Computed values

According to r2SCAN, Cs₄CuCl₅ (space group Pm) has a net magnetic moment of 0.00 μB per atom.

At the r2SCAN level, FrSm₆₃ (space group Fm-3m) (remark: 4f moments left out) shows a net magnetic moment of 0.00 μB per atom.

At the r2SCAN level, spinel ZnCr2S4 (space group Fd-3m) shows a shear modulus of 47 GPa and a Young's modulus of 121 GPa.

At the r2SCAN+rVV10 level, Sn₅O₈ (space group P2₁/c) shows a density of 6.50 g/cm³, an energy above competing phases of 13 meV/atom and a cohesive energy of 4.88 eV/atom.

According to r2SCAN, LaNiGe2 (space group Cmcm) has a mean energy of a set of vacancies of 1.60 eV.

At the r2SCAN level, RhSn₁₁Ge₄O₃₁F (space group Fmm2) shows a formation energy of -1.78 eV per atom.

According to r2SCAN, Li₂IrO₃ (space group P-1) has a density of 7.91 g/cm³, an energy above competing phases of -5 meV/atom and a cohesive energy of 4.69 eV/atom.

At the r2SCAN level, a (105) slab of LuCo₂B₂ (space group I4/mmm) (NM calculation) shows a surface energy of 2.43 J/m².